Q: What does SCAN give for BaCaPb2Sn4O12 [P4/mmm] (remark: doubtful: it includes the strain energy of another functional's geometry)?
A: The energy of mixing from BaPbSn2O6 and CaPbSn2O6 in the P4/mmm structure is 3.761 meV/atom.